- Rh(acac)(cod) adsorbed on Rh(111) precovered with 5.7 NH per nm², 1.57 nm² cell, acac: acetylacetonate, cod: 1,5-cyclooctadiene: optB88-vdW//rev-vdW-DF2 (remark: the same calculation in rev-vdW-DF2 missed its lab check on clean surfaces; it binds differently on the clean surface) change in adsorption energy from the clean surface (positive if weaker) 1.15 eV
- Cu(hfac)(vtms) adsorbed on Al-terminated θ-CuAl2(001) precovered with 21.9 Cu per nm², 1.83 nm² cell, hfac: hexafluoroacetylacetonate, vtms: vinyltrimethylsilane, SiC5H12: r2SCAN+rVV10//rev-vdW-DF2 (remark: the same calculation in rev-vdW-DF2 missed its lab check on clean surfaces; the surface itself rearranges; the layer rearranges into a lower form than its reference; it may split as it lands; the layer is metastable; it binds differently on the clean surface) change in adsorption energy from the clean surface (positive if weaker) 0.63 eV
- H* on Mo(110) with 6.8 pre-adsorbed N* per nm², lateral cell area: 1.75 nm²: rev-vdW-DF2 (remark: this method missed its lab check on clean surfaces; the clean surface's cell may differ in width) change in adsorption energy from the clean surface (positive if weaker) 0.13 eV
- SiH(CH3)3 adsorbed on Ir(111) precovered with 7.8 CH3 per nm², 1.03 nm² cell: RPBE//rev-vdW-DF2 (remark: the same calculation in rev-vdW-DF2 missed its lab check on clean surfaces; it may split as it lands) change in adsorption energy from the clean surface (positive if weaker) -0.17 eV